Simulation summary

Within r²SCAN, AgMnLi [P4/nmm] is found to have a ρ of 5.86 g cm⁻³, an E_coh of 2.59 eV per atom and a DOS at EF of 0.482 per eV per atom.
Within r²SCAN, Ta5As4 [I4/m] is found to have a ρ of 12.00 g cm⁻³, a signed distance to the hull of all other phases (positive above) of -13 meV/atom, an E_coh of 6.29 eV per atom and a DOS at EF of 0.29 per eV per atom.
In the lab, SnNiHf (F-43m) shows a density of 10.5 g/cm³ (AgAsMg type, powder, X-ray density). half-Heusler SnNiHf was studied in r²SCAN, where its ρ equals 10.54 g cm⁻³, its signed distance to the hull of all other phases (positive above) equals -199 meV/atom and its E_coh equals 5.44 eV per atom.
Within r²SCAN, Al4As2S3 [C2] is found to have a ρ of 2.90 g cm⁻³, a signed distance to the hull of all other phases (positive above) of 30 meV/atom and an E_coh of 4.16 eV per atom.
SrGe2As2 [P4_2mc] was studied in r²SCAN, where its ρ equals 5.01 g cm⁻³, its signed distance to the hull of all other phases (positive above) equals 32 meV/atom and its E_coh equals 3.62 eV per atom.
Be4ZnSe5 [R3m] was studied in r²SCAN, where its ρ equals 4.51 g cm⁻³, its signed distance to the hull of all other phases (positive above) equals 28 meV/atom and its E_coh equals 3.82 eV per atom.
Au3AgTi [Cm] was studied in LDA, where its ρ equals 15.49 g cm⁻³, its signed distance to the hull of all other phases (positive above) equals 33 meV/atom and its DOS at EF equals 0.46 per eV per atom.
ordered MoGa1.5Al3.5 [P321] was studied in r²SCAN, where its ρ equals 5.38 g cm⁻³, its E_coh equals 3.96 eV per atom and its DOS at EF equals 0.166 per eV per atom.